{"compound": "A-site-ordered perovskite SrCu3Sn4O12", "method": "DFT (r2SCAN)", "crystallographic density Dx [g cm⁻³]": 6.89, "energy above the convex hull of competing phases [meV per atom]": 21, "cohesive energy Ec [eV/atom]": 4.70}
{"compound": "Ag3 K1 S2", "space_group": "#164", "method": "DFT (r2SCAN)", "crystallographic density Dx [g cm⁻³]": 4.31, "cohesive energy Ec [eV/atom]": 3.04}
{"compound": "Cs2 Ni1 O3", "space_group": "#63", "method": "r2SCAN+U", "crystallographic density Dx [g cm⁻³]": 4.64, "energy above the convex hull of competing phases [meV per atom]": 91}
{"compound": "Be4 Ti1 Zn1", "space_group": "#65", "method": "DFT (r2SCAN)", "crystallographic density Dx [g cm⁻³]": 3.98, "energy above the convex hull of competing phases [meV per atom]": 68, "cohesive energy Ec [eV/atom]": 3.72, "D(EF) [per eV per atom]": 0.33}